6 nm thick TiN with Σ5(210) grain boundaries decorated with both Zr and Cl by DFT-PBE -> solution energy of copper 1.38 eV, activation energy for copper migration 1.12 eV, grain boundary energy per unit area -0.012 J/m^2